First-principles data

Task: estimate the transition-state theory on r2SCAN+rVV10 (no better than guessing on published processes) result for the initial uptake of tetrakis(dimethylamido)molybdenum after the inhibitor (dimethylamino)trimethylsilane (100 Pa; a layer with a one-molecule gap in each cell wherever it stays) on bare W(110) versus amorphous Si3N4 with 4.3 NH2 and 4.3 NH per nm² (precursor at 10 Pa) (remark: this method missed its lab check on sticking probabilities; first steps on ideal surfaces, not a film's selectivity; one patch of a glass that a learned potential made; the reference surface relaxed to a lower form; the slab has a lower form; this approach missed its lab check on selectivity; uptake on W(110) may be too high).
Answer: log10 of the uptake rate on W(110) over that on Si3N4 (150 °C) 5.5, log10 of the uptake rate on W(110) over that on Si3N4 (250 °C) 5.7 and log10 of the uptake rate on W(110) over that on Si3N4 (350 °C) 5.9